Computed values

With r2SCAN meta-GGA, we obtain for Mg₃Mn₂N₄ (No. 10) a density ρ of 3.91 g cm⁻³, an energy above the convex hull of competing phases of 179 meV atom⁻¹, an E_coh of 4.07 eV atom⁻¹ and a N(E_F) of 0.19 per eV per atom.
Calculations on MgBeTe₂ (No. 33) with r2SCAN+rVV10 yield a V/N of 27 Å³ per atom.